DFT results

| Compound | Symmetry | System | Theory | Remark | Result |
|---|---|---|---|---|---|
| PF3 adlayer on the Si-terminated Mo5Si3(110) surface | - | slab area 1.01 × 10⁻¹⁴ cm² per cell | r2SCAN+rVV10//rev-vdW-DF2 | not checked against measurements; at best metastable in rev-vdW-DF2; a forced packing, past saturation | average chemisorption or physisorption energy per adsorbate at 6.0 per nm², negative if bound -0.69 eV |
| orthorhombic intermetallic YPd | Cmcm | - | r2SCAN with spin–orbit coupling | not checked against measurements | (ħω_p,a)² 22.4 eV²; square of the intraband plasma energy along the b axis 13.0 eV²; c-axis Drude plasma energy squared 31.7 eV² |
| amorphous Si2N2O with 1.7 NH2, 3.4 OH and 3.4 NH per nm² | - | Ge2H6 adsorbed, 1.18 nm² cell | ωB97M-V//r2SCAN+rVV10 | not checked against measurements; one patch of a glass that a learned potential made; the slab has a lower form | non-dissociative adsorption energy (negative if bound) -0.55 eV |
| AlCl2* → AlCl* + Cl* on the Al-terminated Al3Ta(110) surface | - | - | harmonic transition-state theory on RPBE//rev-vdW-DF2 | - | decadic logarithm of the forward rate coefficient in s⁻¹ at 200 °C 7.5; decadic logarithm of the forward rate coefficient in s⁻¹ at 300 °C 8.4; decadic logarithm of the forward rate coefficient in s⁻¹ at 400 °C 9.0; log₁₀(k_−1/s⁻¹), reverse step, per site with θ = 1 for each reacting adsorbate, T = 300 °C 12.4 |
| cubic diamond (C) | - | single vacancy, net magnetization 1 μB (q = +1), 0 μB (q = 0) | DD-r2SCAN + one-dimensional multiphonon theory with HSE06 coupling | the spin is unsure; may be a broken-symmetry spin state; other routes probably dominate; such values missed their lab check badly, and real capture can be far faster | direct nonradiative multiphonon hole capture cross section at T = 300 K, initial charge state 0 6.1e-18 cm² |
| Cl transfer from TiCpCl3* to AlH3* to form TiCpCl2* and AlH3Cl* on Al-terminated Al3Ti(110) | - | - | rev-vdW-DF2 | this method puts whole depositions too far uphill | ΔrE for separately adsorbed species -1.02 eV |
| tetragonal SrTiO3 | I4/mcm | vacancy on the Ti sublattice, charge -1, spin 1/2, about C1 symmetry, nucleus: Sr with 12 O at 2.49 to 2.90 Å, 2.49 Å from the atom with the most spin | PBEsol on HSE06 geometries | this charge is never the stable one; the state is in doubt; some of the distortion may be the host's own; the isotropic part lacks core polarization | isotropic ⁸⁷Sr hyperfine coupling constant -0.25 MHz; axial hyperfine constant b(⁸⁷Sr) (with A∥ = a + 2b) -0.38 MHz |
| α-cristobalite SiO2(101) with 4.9 single silanols per nm² | - | surface O atom (bonded to H and Si, and to Hf of the adsorbate; level with the adsorbate-free surface's top heavy atom) beside the adsorbed product of the step Hf-O-H* + ZrCl4 → Hf-O-ZrCl3* + HCl (earlier: HfCl4 binds at O-H and loses Cl as HCl, then H2O replaces the grafted group's Cl with OH, releasing HCl (three times)), coverage 0.61 per nm² | PBEsol ΔSCF on r2SCAN+rVV10 geometries | its lab check passed, but had no case like this; the product may have lower forms | O 1s core ionization energy (relative to the vacuum level of the surface with no adsorbate, calibrated using one experimental peak) 539.72 eV; O 1s CLS relative to the substrate component 1.78 eV |
| alpha-Al2O3 | R-3c | substitutional Li on the Al site, optimal growth conditions for doping, Li at -3.39 eV and Al at -6.62 eV on a chemical-potential scale where the pure elements are 0 | r2SCAN with HSE06 band edges + a polaron self-interaction correction | not checked against measurements | E_f(q = -1, EF = E_VBM) 5.35 eV |
| O⁺ fragment ion production via e⁻ + SiOFBr → SiFBr + O⁺ + 2e⁻ in the gas phase | - | - | r2SCAN-D4//ωB97X-D3(BJ) | not checked against measurements | thermochemical threshold Eth(0 K) 19.25 eV |
| fcc Cu(110) capped with a thin melt-quenched Al2O3 layer | - | layer loading 51 atoms per square nanometre, mean of 2 model structures, 108 Å² cell in plane | r2SCAN + Boltzmann transport | this method missed its lab check; a learned potential made the layer | non-specularity 1 − p of electron scattering (0 if specular) 0.447; direction-averaged (ρ − ρ_bulk)·d per surface of a thick film 5.88 μΩ cm nm; (ρ_film − ρ0)·t/2 for a thick film with two identical surfaces, j ∥ [1-10] 6.05 μΩ cm nm; (ρ_film − ρ0)·t/2 for a thick film with two identical surfaces, j ∥ [001] 5.72 μΩ cm nm |
| O vacancy with 2 N in place of 2 O beside it near the interface of amorphous Al2O3 on bixbyite In2O3(001) | - | in bixbyite In2O3, 0.0 Å from interface 1 | DFT-r2SCAN | one site in one model; includes a wider rearrangement of the stack; not checked against measurements | passivation reaction energy (negative if exothermic) exchanging atoms with N2 molecules and O2 molecules (Fermi level at mid-gap of bixbyite In2O3) 3.45 eV |
| H⁺ fragment ion production via e⁻ + CoHCl2 → CoCl2 + H⁺ + 2e⁻ in the gas phase | - | - | PBE0-D3(BJ)//ωB97X-D3(BJ) | not checked against measurements | thermochemical threshold Eth(0 K) 14.78 eV |
| reaction Cu(P(CH3)3)(acac)* → Cu(acac)* + P(CH3)3* on Al-terminated θ-CuAl2(001) | - | acac: acetylacetonate | harmonic transition-state theory on rev-vdW-DF2 | this method missed its lab check on barriers; the surface itself rearranges; the barrier may be far too high, as the path may not begin at the reactant's lowest pose | log₁₀(k_−1/s⁻¹), reverse step, per site with θ = 1 for each reacting adsorbate, T = 300 °C 7.5 |
| amorphous ZrO2 | - | reaction Zr-O + NH3 → Zr-NH2 + H-O of one molecule with one Zr-O bond, mean over 3 typical bonds | r2SCAN+rVV10 | this method missed its lab check on reaction energies; a learned potential made the glass; the search is unsure in glasses with a metal; at some sites the attacked bond doesn't fully break; at some sites it includes a lasting rearrangement of the glass | reaction energy relative to the gas-phase molecule and the pristine glass (negative = exothermic) 1.77 eV |
| Si22C22O33H66 supercell representing low-k OSG (SiCOH) with one terminal methyl per Si | - | reaction Si-CH3 + HCl → Si-Cl + CH4 of one molecule with one Si-CH3 bond, 1.84 Å bond selected for a low-energy activated complex, first shell of 3 O and 1 C for the attacked Si, 3 H and 1 Si for the leaving C, Si–C–neighbor angles 111°, 111°, 112° | r2SCAN+rVV10 | not checked against measurements; the glass is a bond-switching model | energy of the pre-reaction complex relative to the gas-phase molecule and the bare glass -0.49 eV |
| ZrO2 in the tetragonal P42/nmc phase with 6.25% germanium substitution on the cation sublattice | - | εxx = εyy = +1% referred to the polar phase's (001) plane, this phase's own lowest-energy orientation, one SQS realization, Zr30Ge2O64 | DFT (LDA) | not checked against measurements; the tetragonal cell is distorted, and is tetragonal only on average | ⟨ε∞⟩ 5.39 |
| zincblende Al0.67Sc0.33N containing substitutional Ca (2.08 at.%, cation basis) and O (2.08 at.%, anion basis) | - | stress-free, Al31Sc16CaN47O SQS supercell, one configuration | r2SCAN+rVV10 | not checked against measurements | a lattice parameter 4.546 Å |
| Au substituting for Si at the Σ7 (321)[-111] symmetric tilt grain boundary in diamond-cubic Si | - | most stable site, charge 0, one solute atom per 1.66 nm² | DFT-r2SCAN | - | nearest Si neighbour distance from the Au solute 2.36 Å; Bader charge of the Au solute -1.23 e; Hirshfeld-projected local moment on the Au impurity atom 0.15 μB; atomic volume of the Au solute (Voronoi) 20.5 Å^3 |
| amorphous In-Ga-Zn oxide (In:Ga:Zn = 2:1:1) | - | In atom (bonded to 5 O; 3.25 Å from the defect) at interstitial H (charge +1; as a hydroxyl; nearest metals Zn at 2.3 Å, Ga at 2.4 Å, Zn at 2.9 Å, Zn at 3.0 Å and In at 3.0 Å) | DFT-r2SCAN | not checked against measurements; a learned potential made the glass; the structure isn't a minimum in HSE06; without the cell's charged background, about 0.2 eV higher per unit of positive charge; with the core hole its sign may differ | initial-state contribution to the In 1s binding energy shift from the average over In atoms in the defect-free film -0.11 eV; In 1s binding energy shift without final-state effects, relative to the same atom in the absence of the defect 0.08 eV |
| cubic LuRh3C (lutetium rhodium carbide) | Pm-3m | r²SCAN geometry | r2SCAN with spin–orbit coupling + Boltzmann transport with a constant mean free path | the same calculation in r2SCAN missed its lab check; the mean Hall coefficient's sign depends on the scattering that is assumed | ordinary low-field Hall coefficient RH at 295 K (negative for electrons) -14.5 ×10⁻¹⁰ m³/C |
| bare W(110) | - | ordered monolayer of the sulfonic acid C4H10O3S (R-SO3H → RSO3* + ½ H2, R = butyl), 4.04 molecules per nm², 2 per cell | rev-vdW-DF2 | this kind of calculation missed its lab check; such tilts were far too large | tail tilt ⟨θ⟩ from the surface normal 43 deg |
| wurtzite GaN | - | substitutional Fe on the Ga site, charge -1, spin 2, about Cs symmetry, nucleus: Ga with 4 N at 1.91 to 1.97 Å, 3.18 Å from the atom with the most spin, mean of 2 alike | DFT-HSE06 | the isotropic part lacks core polarization | smallest-magnitude principal value of the ⁶⁹Ga hyperfine tensor 2.78 MHz; ⁶⁹Ga A-tensor eigenvalue of intermediate magnitude 3.42 MHz; largest-magnitude principal value of the ⁶⁹Ga hyperfine tensor 4.96 MHz |
| gas-phase dissociative electron attachment e⁻ + Sn(O)Me2 → Sn(O)Me + CH3⁻ | - | - | ωB97M-V//ωB97X-D3(BJ) | not checked against measurements | thermochemical threshold Eth(0 K) 2.25 eV |
| bare Ru(0001) | - | (1-ethyl-1,4-cyclohexadiene)(ethylbenzene)ruthenium adsorbed on a full inhibitor layer of (dimethylamino)trimethylsilane (bound by SiMe3(NMe2) → SiC5H14N* + ½ H2; 1.9 per nm²), 1.57 nm² cell | rev-vdW-DF2//r2SCAN+rVV10 | not checked against measurements | non-dissociative adsorption energy (negative if bound) -0.19 eV |
| wurtzite AlN co-doped with Mg (16.7% of cation sites) and Zr (16.7% of cation sites) | - | (0001) film, biaxial strain ε = -3%, one Al32Mg8Zr8N48 quasirandom cell, no domain walls | DFT-r2SCAN | not checked against measurements | piezoelectric coefficient e33 1.51 C/m2; piezoelectric coefficient e31 -0.76 C/m2; piezoelectric coefficient e15 -0.55 C/m2; substrate-clamped piezoelectric coefficient (e31,f) -1.35 C/m2 |
| amorphous InGaZnO4 | - | O atom (bonded to 1 In, 1 Ga and 2 Zn; 2.73 Å from the defect) at an O vacancy holding two H (charge +2; as one H on metal and a hydroxyl; the missing O was bonded to 2 In, 1 Ga and 1 Zn; nearest metals Ga at 2.0 Å, In at 2.2 Å, Zn at 2.5 Å, In at 2.5 Å and Zn at 3.2 Å) | DFT-r2SCAN | such values missed their lab check; a learned potential made the glass | ¹⁷O C_Q 3.34 MHz; quadrupole asymmetry parameter η 0.16 |
| Rh(111) bearing 1.0 terrace Br per nm² | - | etch step *RhBr + *Br → RhBr2(g) (the Rh is an adatom, and takes Br from the terrace), periodic surface cell, 0.99 nm² in area | r2SCAN+rVV10 | not checked against measurements; r2SCAN+rVV10's magnetism here may be an artefact; the saddle may be that of another motion | energy barrier 0.12 eV; ETS − E_products(ads) 0.34 eV |
| pristine Mo(110) | - | Mo(C6H6)2 adsorbed on a full inhibitor layer of acetic acid (bound by AcOH → C2H3O* + O* + ½ H2; 3.9 per nm²), 1.54 nm² supercell, gas pressure 10 Pa | transition-state theory on rev-vdW-DF2//r2SCAN+rVV10 | not checked against measurements; a structure isn't fully relaxed; with estimated vibrations | log10 of the equilibrium site occupancy (fraction of sites) by the intact molecule at 250 °C, neglecting reactions -3.2 |
| the reaction Si(CH3)2(N(C(CH3)(NCH3))(CH3))* → Si(CH3)(N(C(CH3)(NCH3))(CH3))* + CH3* on Ni(111) | - | - | rev-vdW-DF2 | this method missed its lab check | forward activation barrier from the adsorbed reactant 0.74 eV |
| polar orthorhombic (Pca21) ZrO2 with Mg on 3.12% of the cation sites and compensating vacancies on 1.56% of the O sites | - | (001) film at +2% biaxial strain, one quasi-random Zr31MgO63 cell, lowest unconstrained path found for polarization reversal in 32 formula units | HSE06 on r2SCAN+rVV10 geometries | - | theoretical band gap (at the transition state) 5.18 eV |
| H3PO4-promoted aqueous-phase hydrolysis of the Si-N linkage in the Si(NH2)3-NHSi(CH3)3 cluster representing SiCN | - | with 3 extra explicit water molecules and 1 M etchant, via an associative route | PBE0-D3(BJ)/SMD//B3LYP-D4 | this method missed its lab check; the vibrations don't confirm a saddle; probably overstates the barrier, as another protonated group would leave first; ωB97M-V's Si-N barriers are far below those from measured etch rates | Δ‡G at 25 °C (greatest increase from the reactants or any preceding local minimum, counting those off the path) 89.8 kJ mol⁻¹; log10 k (Eyring, per bond, k in s⁻¹, 25 °C, 1 M etchant) -2.9 |